Calculations on Sr2AlV11O22 (space group Amm2) with r2SCAN+U yield a mean Bader basin volume (Sr) of 16.3 Å³, a mean Bader basin volume (Al) of 3.6 Å³, a mean Bader basin volume (V) of 7.5 Å³ and a mean Bader basin volume (O) of 11.9 Å³.
With r2SCAN, we obtain for Fe<sub>2</sub>MnAl intermetallic (space group I4mm) a mean Bader basin volume (Fe) of 14.1 Å³, a mean Bader basin volume (Mn) of 13.5 Å³ and a mean Bader basin volume (Al) of 8.9 Å³.